Calculated properties

intermetallic TiCo5Al4 (No. 123) was studied in r2SCAN, where its density of states within about 0.2 eV of the Fermi level equals 0.356 states/eV per atom, its spin polarisation near the Fermi level equals 45.81 % and its largest spin moment on one atom equals 0.869 μB. An In substitutional on Tl (InTl) in sodium silver thallium fluoride Na2AgTlF6 (No. 146) (1-in-4 replacement) was studied in mBEEF (remark: doubtful: it includes the strain energy of another functional's geometry), where its substitution energy equals -3.18 eV. The (010) surface of SrCaAuZn (Amm2) (6.5 Å film) was studied in r2SCAN, where its surface energy equals 0.70 J/m2. Within PBEsol, the (100) surface of In5PAs2Sb2 (No. 119) (film 8.8 angstroms in thickness) is found to have an electron affinity of 4.00 eV. Within PBEsol, the (100) surface of intermetallic SrMgPtGa2 (No. 44) (film 6.5 angstroms in thickness) is found to have a density of states within about 0.2 eV of the Fermi level of 0.625 states/eV per atom. Zn3MgS2Te2 (No. 6) was studied in PBEsol, where its elastic Debye temperature equals 249.9 K. Within PBEsol, the magnesium sulfide MgS (No. 186) is found to have a computed smallest direct gap of 3.324 eV. The (0001) surface of intermetallic NiCu2 (No. 164) (film 18.4 angstroms in thickness) was studied in HSE06, where its computed band gap equals 0.00 eV. YPt3As (I4mm) was studied in PBEsol (remark: without LO-TO splitting), where its top optical phonon equals 309 cm-1. Within r2SCAN, W2MoCa4SeO16 (No. 3) is found to have an energy of formation of -2.60 eV/atom. Within HSE06, a neutral Sc-on-Mg antisite defect (ScMg) in intermetallic Mg2Sc3Ni3 (No. 193) (32-atom supercell, referenced to the pure elements) (remark: doubtful: it includes the strain energy of another functional's geometry) is found to have a defect formation energy of -0.12 eV. A La substitutional on Y (LaY) in intermetallic Y2RuNi (No. 123) (1-in-16 replacement) was studied in HSE06, where its substitution energy equals 0.59 eV. Within HSE06, the (100) surface of LaZrCu (Cmcm) (10.1 Å film) is found to have a computed band gap of 0.00 eV. Within HSEsol, a Fe substitutional on Ni (FeNi) in intermetallic CaNi2Zn3 (No. 191) (1-in-12 replacement) (remark: doubtful) is found to have a density of states within about 0.4 eV of the Fermi level of 0.355 states/eV per atom. Within mBEEF, a Sc substitutional on Zr (ScZr) in intermetallic Zr2Pd9Zn (No. 123) (1-in-4 replacement) (remark: doubtful: it includes the strain energy of another functional's geometry) is found to have a substitution energy of 0.08 eV. Within HSEsol, the (11-20) surface of VTi3CN3 (No. 160) (film 5.9 angstroms in thickness) is found to have a computed band gap of 0.00 eV.